DFT results

Crystal, Case, Theory, Remark, Ground-state Bader charge of O [e], "net Bader charge of the core-ionized oxygen atom, core-hole charge included [e]", Core-hole-induced increase in the adsorbate's Bader electron count (overestimates CT)
α-cristobalite SiO2 (101) with silanol number αOH = 4.9 nm⁻² (single silanols), "O atom (in C13H17HfO; bonded to C and Hf; accepting 2 H bonds from O) of the adsorbed product of the step O-H* + Hf(MeCp)2Me(OMe) → O-Hf(MeCp)2(OMe)* + CH4, adsorbate coverage of 0.61 per nm²", r2SCAN on r2SCAN+rVV10 geometries, the product may have lower forms, -1.23, -0.72, 0.12